{"formula": "SnSi5", "sg": "P3m1", "case": "[0001]–[11-20] shear strain: +3.6%", "xc": "HSE06 hybrid DFT", "calculated band gap [eV]": 0.42}
{"formula": "Ge5Si7", "sg": "P3m1", "case": "-1.5% biaxial strain in the (10-10) plane", "xc": "HSE06 hybrid DFT", "remark": "doubtful: the result may owe much to the strain of another method's geometry", "calculated band gap [eV]": 0.50}
{"formula": "SrPbBr4", "sg": "P4/nmm", "xc": "LAK", "calculated band gap [eV]": 3.06}
{"formula": "RuNiSi4", "sg": "P4/mmm", "case": "+3% (110) biaxial strain", "xc": "TPSS", "calculated band gap [eV]": 0.00}
{"formula": "ordered W0.5Mo0.5S1.25Se0.75", "sg": "P3m1", "case": "+1.2% (0001) biaxial strain", "xc": "r²SCAN+D3(BJ)", "remark": "doubtful: the gap is so narrow that the bands may be crossed or inverted", "calculated band gap [eV]": 0.11}
{"formula": "Sc3Ti2N3O4", "sg": "I-4m2", "case": "under 8 GPa", "xc": "DFT (PBE)", "calculated band gap [eV]": 0.46}
{"formula": "rhombohedral BaTiO3", "case": "-2% (0001) biaxial strain", "xc": "HSE06 hybrid DFT", "calculated band gap [eV]": 3.85, "expt.": "unstrained BaTiO3 (tetragonal, P4mm): band gap 3.2 eV"}
{"formula": "Fe3Rh3AsP2", "sg": "Pm", "case": "ε_[010] = +2.25%, uniaxial", "xc": "DFT (PBEsol)", "calculated band gap [eV]": 0.00}
{"formula": "CdZn3S3Se", "sg": "R3m", "case": "+3% biaxial strain in the (0001) plane", "xc": "DFT (PBEsol)", "calculated band gap [eV]": 1.13}
{"formula": "ordered Zr0.25Ti0.75O2", "sg": "P1", "xc": "r2SCAN meta-GGA", "calculated band gap [eV]": 3.11}
{"formula": "RhO2", "sg": "Fm-3m", "xc": "DFT (PBEsol)", "calculated band gap [eV]": 0.00}
{"formula": "antifluorite K2PtCl6", "xc": "HSE06 hybrid DFT", "calculated band gap [eV]": 3.24}